Computed values

| Compound | System | Functional | Remark | Work function change upon coating [eV] |
|---|---|---|---|---|
| adsorbate-free Cu(110) surface | ordered monolayer of the amine C4H11N (R-NH2 → RNH2*, R = butyl), Γ = 4.46 molecules nm⁻², 2/cell | BEEF-vdW on rev-vdW-DF2 geometries | this kind of calculation missed its lab check; such changes were mostly too negative; a thicker slab binds a little more weakly | -2.41 |
| adsorbate-free W(110) surface | ordered monolayer of the carboxylic acid C8H8O2 (R-COOH → RCOO* + ½ H2, R = benzyl), Γ = 4.04 molecules nm⁻², 2/cell | optB88-vdW on rev-vdW-DF2 geometries | this kind of calculation missed its lab check; such changes were mostly too negative; noisy by about 0.05 eV | -1.77 |